Computed values

- ZrSnSe4 (C2/m): rev-vdW-DF2 E_form -0.8 eV per atom
- monoclinic Al3Mn2Si2 (No. 8): SevenNet-0 (machine-learned potential) E_form -0.3 eV per atom
- monoclinic Bi4CaSrLi8 (No. 10): DFT (LDA) E_form -0.7 eV per atom
- monoclinic AlV2TaNb2 (No. 12): PET-MAD-S 1.6 (machine-learned potential) E_form -0.1 eV per atom
- monoclinic RhSb3Se6S2 (No. 12): LAK (remark: doubtful: it includes the strain energy of another functional's geometry) E_form -0.2 eV per atom
- monoclinic NbAlSrO5 (No. 15): DFT-HSE06 E_form -3.1 eV per atom
- tetragonal Pd2ZrMg (No. 123): DFT-r2SCAN E_form -0.7 eV per atom
- hexagonal Zn4Rh6SrBa (No. 191): DFT (LDA) (remark: doubtful: it includes the strain energy of another functional's geometry) E_form -0.3 eV per atom